DFT results

Within rev-vdW-DF2, Ta(CH3C(CH2)CH3)Cl4 on the Al termination of Al3Ta(110) (remark: this method missed its lab check; some starts fell apart, so it may be short-lived) is found to have a formation energy relative to Ta(s), CH4(g), HCl(g) and H2(g) of -1.97 eV. F-43m SiGe containing 3.7×10²⁰ cm⁻³ of Sb_Ge defects (1.56% of Ge sites) (atomically ordered alloy, neutral dopants on a regular lattice, r2SCAN cell of the dopant-free crystal, SOC off) was studied in HSE06 on r²SCAN geometries (remark: this method missed its lab check), where its electron effective mass from the plasma frequency (undoped host, rigid bands, same n) equals 0.326 m0 and its unscreened plasma frequency ħω_p (rigid-band model of the undoped host, same electron density) equals 1.25 eV. The substitutional-interstitial F-N pair (F on the Cu site) in copper (space group Fm-3m, no. 225) (supercell of 108 sites, pair distance 3.46 Å, 1 shared host neighbour, N with 6 neighbouring Cu) was studied in r²SCAN (remark: not checked against measurements), where its binding energy (positive for attraction) equals 0.053 eV. Within RPBE//rev-vdW-DF2, SiCl2 on Ru(0001) (remark: the same calculation in rev-vdW-DF2 missed its lab check) is found to have an energy of adsorption (negative = exothermic) of -2.49 eV and a formation energy (gas-phase references: HCl, SiH4, H2) of -2.58 eV. the aqueous cleavage of the V-O bond of VO(OH)2-OVO(OH)2 (a cluster model of V2O5) by H3PO4 (3 further explicit waters, etchant at 1 mol/L, a path on which the metal first binds the new group) was studied in LC-ωPBE-D3(BJ)/SMD//B3LYP-D4 (remark: this method missed its lab check; the change with temperature is unreliable; the metal has fewer neighbors than in many solids, so may react far more easily than its film; the metal may hold too few waters; ωB97M-V's barriers on metals are below measured ones; forms with a further bridge, which can be much lower, were left out), where its log10 of the Eyring rate constant per bond (s⁻¹) at 80 °C and 1 M etchant equals 4.3 and its log10 of the Eyring rate constant per bond (s⁻¹) at 160 °C and 1 M etchant equals 3.7. A surface Mo atom (bonded to H and 10 Mo, and to Si of the adsorbate; level with the adsorbate-free surface's top heavy atom; one of 3 alike) beside intact adsorbed SiH4 on uncovered (110) face of molybdenum (at a coverage of 0.89/nm²) was studied in r²SCAN ΔSCF on r²SCAN+rVV10 geometries (remark: its lab check passed, but had no case like this; partly dissociated, with a bond stretched by over 18%; at best metastable, as a reacted form is lower), where its Mo 3d5/2 XPS peak position on a Fermi-referenced binding-energy scale calibrated with one measured line equals 227.66 eV, its Mo 3d5/2 binding energy shift relative to the substrate peak equals -0.23 eV, its initial-state contribution to the substrate-referenced molybdenum 3d5/2 binding-energy shift equals -0.19 eV and its final-state relaxation term in BE(Mo 3d5/2) − BE(substrate Mo 3d5/2) equals -0.04 eV. An O atom (bonded to 1 In and 2 Ga; 3.73 Å from the defect) at an O vacancy holding two H (charge +2; as one H on metal and a hydroxyl; the missing O was bonded to 2 Ga and 2 Zn; nearest metals Ga at 1.8 Å, Ga at 1.9 Å, Zn at 2.6 Å, Zn at 3.4 Å and Zn at 3.6 Å) in low-density non-crystalline InGaZnO4 (mass density 5.24 g/cm³) was studied in LAK on r²SCAN geometries (remark: such values missed their lab check; a learned potential made the glass; includes a lasting rearrangement of the glass), where its nuclear quadrupole coupling constant C_Q of ¹⁷O equals 4.88 MHz. Within LC-ωPBE-D3(BJ)/SMD//B3LYP-D4, the solution-phase reaction HF + SiH(OH)(SiH3)2 → SiHF(OH)(SiH3) + SiH4 (solvent: water) (undissociated solutes at 1 mol L⁻¹ in pure water, no explicit solvent molecules) (remark: checked against only a few measurements; the continuum hydrates HF too weakly) is found to have a free-energy change ΔG from reactants to products at 25 °C of -129.0 kJ/mol. an m-Hf0.5Zr0.5O2 (011) slab in vacuum (P21/c, 8 cation layers) (ordering: alternating Hf/Zr planes, surface substitution: O → 2 F, substitutions per face per cell: 3, cell area: 38 Å²) was studied in r²SCAN+rVV10 (remark: the same calculation in HSE06 missed its lab check; the k-mesh can miss a band edge), where its ionization energy from the bulk VBM at the surface with the higher vacuum level equals 9.68 eV and its ionisation energy from the bulk band edge (face with the lower vacuum level) equals 9.61 eV. Within harmonic transition-state theory on rev-vdW-DF2, the reaction NiCp2* → Ni(cyclo[CCHCHCHCH])(Cp)* + H* on Ni/Si-terminated NiSi(111) precovered with 2.6 Si per nm² (1.54 nm² of surface per periodic cell) (remark: this method missed its lab check on clean surfaces' barriers; may be too fast, as any rise to the separated fragments isn't counted) is found to have a decadic logarithm of the forward rate coefficient in s⁻¹ at 200 °C of 2.9, a decadic logarithm of the forward rate coefficient in s⁻¹ at 300 °C of 4.9, a decadic logarithm of the forward rate coefficient in s⁻¹ at 400 °C of 6.3 and a log10 γ at 300 °C, γ = reaction probability per gas-surface collision of -0.4. Within r²SCAN-D4//ωB97X-D3(BJ), the gas-phase dissociative ionization e⁻ + NbF4(NCO) → NbF3(NCO)⁺ + F + 2 e⁻ (remark: not checked against measurements) is found to have a thermodynamic energy threshold E_thr at 0 K of 12.94 eV. Within HSE, P on N's site next to interstitial H in wurtzite GaN (space group P63mc) (charge 0, spin 1/2, about Cs symmetry, nucleus: Ga with 4 N at 1.91 to 1.96 Å, 4.21 Å from the atom with the most spin, mean of 2 alike) (remark: this charge is never the stable one; the isotropic part lacks core polarization) is found to have a ⁶⁹Ga principal hyperfine coupling constant (smallest in magnitude) of 32.0 MHz, an intermediate-magnitude principal value of the ⁶⁹Ga hyperfine tensor of 32.0 MHz and a principal value of A(⁶⁹Ga) with the greatest magnitude of 38.9 MHz. Al8Mo3 (space group C2/m, no. 12) ((010) surface orientation, in-plane transport direction orthogonal to [100], no grain boundaries, purely diffuse surface scattering) was studied in r²SCAN + a Boltzmann size-effect model (remark: not checked against measurements; its bulk resistivity comes from a calculation that missed its lab check; it has a gap in HSE06, so may be no metal), where its electrical resistivity at T = 295 K for a square cross-section interconnect line with 5 nm width equals 977 uOhm cm, its electrical resistivity at T = 295 K for a square cross-section interconnect line with 10 nm width equals 591 uOhm cm and its electrical resistivity at T = 295 K for a square cross-section interconnect line with 20 nm width equals 388 uOhm cm. the dissociation of gaseous SiHFClI⁺ into SiHFCl and I⁺ was studied in ωB97M-V//ωB97X-D3(BJ) (remark: not checked against measurements), where its dissociation energy (T = 0 K) equals 3.75 eV. An O atom (neighbours Zn at 1.92 Å (which has 3 O), Zn at 1.94 Å (4 O), Zn at 1.97 Å (4 O), Zn at 2.04 Å (5 O); 2.49 Å from the defect) at interstitial H (charge 0; as H on metal; nearest metals Zn at 1.8 Å, Zn at 1.8 Å, Zn at 2.6 Å, Zn at 2.7 Å and Zn at 3.1 Å) in gallium zinc oxide (amorphous, 1 Ga per 5 Zn) was studied in r²SCAN (remark: a learned potential made the glass; the structure isn't a minimum in HSE06; this form is never the stable one in HSE06), where its A_iso(¹⁷O) equals -14.5 MHz, its smallest-magnitude principal value of the ¹⁷O hyperfine tensor equals 10.8 MHz, its ¹⁷O hyperfine tensor eigenvalue of second-largest magnitude equals 11.1 MHz and its ¹⁷O hyperfine coupling Azz (largest-magnitude principal value) equals -65.5 MHz. gaseous InI3 (name: indium triiodide) was studied in CCSD(T)//ωB97X-D3(BJ) (remark: not checked against measurements; probably a little low, as the bonds to iodine come out too short), where its vertical electron affinity (VEA) equals 1.17 eV and its anion vertical detachment energy equals 3.05 eV. H2O2-mediated Hf–O bond scission in the HfO2 model cluster Hf(OH)3-OHf(OH)3 in water without cleavage of the etchant's O–O bond (3 additional explicit H₂O, etchant at 1 mol L⁻¹, path starting with binding of the new group at the metal center) was studied in ωB97M-V/C-PCM//B3LYP-D4 (remark: this method missed its lab check; includes the metal's uptake of water; the metal may hold too few waters; forms with a further bridge, which can be much lower, were left out), where its G_rel of intermediate 3 (bond intact, new non-H2O ligand on metal, zero at separated reactants, 25 °C) equals -120.5 kJ/mol, its G(TS4) − G(separated reactants) at 25 °C (TS4 involving 2 H transfers) equals -54.2 kJ/mol, its Gibbs energy of the fourth intermediate relative to the separated reactants (with the bond whole and a new group other than water on the metal, 25 °C) equals -63.6 kJ/mol, its Gibbs energy change from the separated reactants to the fifth transition state (Hf–O bond rupture) at 25 °C equals -63.1 kJ/mol and its relative free energy of the product complex (PC) at 25 °C, with the sum of the isolated reactants set to zero equals -85.7 kJ/mol. Within transition-state theory on optB88-vdW//r²SCAN+rVV10, the reaction [C5H7O2]* + Hf(MeCp)2Me2 → Me* + [C5H7O2]Hf(MeCp)2Me (Hf(MeCp)2Me2 = dimethylbis(methylcyclopentadienyl)hafnium) at a full inhibitor layer of acetylacetone (enol) (bound by Hacac + NH2* → C5H7O2* + NH3; 3.4 per nm²), less one molecule per cell, on amorphous Si3N4 with 4.3×10¹⁴ cm⁻² NH2 and 4.3×10¹⁴ cm⁻² NH (cell footprint 1.16 nm², gas pressure set to 10 Pa) (remark: not checked against measurements; from a constrained structure, not a true saddle; its edge-sharing tetrahedra may be unusually reactive; one patch of a glass that a learned potential made; the final products' energy is unknown; the slab has a lower form; with estimated vibrations) is found to have a log10 of the site-normalized net reaction rate in s⁻¹ at 150 °C, with competing channels neglected of -39.0, a log10 of the site-normalized net reaction rate in s⁻¹ at 250 °C, with competing channels neglected of -32.2 and a log10 of the site-normalized net reaction rate in s⁻¹ at 350 °C, with competing channels neglected of -27.5. Within PBE0-D3(BJ), gaseous Ni(CO)3(SMe2) is found to have a dipole moment of the molecule, μ of 4.17 D, a highest occupied molecular orbital eigenvalue, ε_HOMO of -6.49 eV, a theoretical HOMO-LUMO energy gap of 5.43 eV, a zero-point correction of 267.1 kJ/mol, a standard entropy S° at 298 K of 485 J/(mol K) and a harmonic IR peak position of the most intense band of 2102 cm^-1. The {100}-microfaceted close-packed step (A step) on the (111) surface of iridium (space group Fm-3m, no. 225) (non-reconstructed (557) vicinal slab, 1 ML step height, 13.3 Å terrace width) was studied in RPBE on rescaled PBEsol geometries (remark: the same calculation in r2SCAN+rVV10 missed its lab check), where its ledge formation energy per edge repeat unit equals 596 meV and its step formation energy β per unit length equals 216.8 meV/Å. Within r²SCAN, Nb4V2Si5 (space group Ibam, no. 72) (geometry optimized at the r²SCAN level, axis convention c < a < b) is found to have a resistivity–mean free path product for transport along a, constant-λ approximation of 18.7 ×10⁻¹⁶ Ω m², a ρ₀λ product along b (constant mean free path approximation) of 29.4 ×10⁻¹⁶ Ω m², a ρ₀λ product along c (constant mean free path approximation) of 15.7 ×10⁻¹⁶ Ω m² and a ρλ product (constant mean free path, from the direction-averaged conductivity) of 19.8 ×10⁻¹⁶ Ω m². One H2O molecule in methyl-terminated OSG (SiCOH) with Me/Si ≈ 0.67 (Si27C18O45H54 cell) was studied in transition-state theory on r²SCAN on r²SCAN+rVV10 geometries (remark: not checked against measurements; the glass is a bond-switching model; uncertain by an order of magnitude or more; a real film may be far more permeable; in some cells a lower path may be missing, or the top is approximate, as no saddle converged), where its log₁₀[P/(mol m⁻¹ s⁻¹ Pa⁻¹)] for the dilute gas at 200 °C, 5-cell median equals -15.3 and its log₁₀[P/(mol m⁻¹ s⁻¹ Pa⁻¹)] for the dilute gas at 400 °C, 5-cell median equals -15.0. Within GGA-PBEsol, w-AlN:Sc with Sc at 25% of cation sites (stress-free, single Al36Sc12N48 special quasirandom structure, collective polarization reversal through the hexagonal-BN-like intermediate) (remark: not checked against measurements) is found to have a polarization switching barrier of 85.4 meV per formula unit and an energy of the polarization-reversed state with respect to the starting state, for a fixed dopant arrangement of 3.4 meV per formula unit. The reaction C6H18NSi2* + H2O → SiMe3(NHSiMe3) + OH* at a full inhibitor layer of hexamethyldisilazane (bound by SiMe3(NHSiMe3) → Si2C6H18N* + ½ H2; 2.0 per nm²) on clean (110) facet of W (cell footprint 1.48 nm², gas pressure set to 10 Pa) was studied in transition-state theory on rev-vdW-DF2//r²SCAN+rVV10 (remark: r2SCAN+rVV10 missed its lab check on layers' densities and losses; a higher saddle may lie on the way; some of the layer's molecules broke further as it was packed), where its base-10 logarithm of the reverse rate coefficient in s⁻¹ at 250 °C equals 2.3 and its log10 of the reactive uptake coefficient at 250 °C equals -3.9.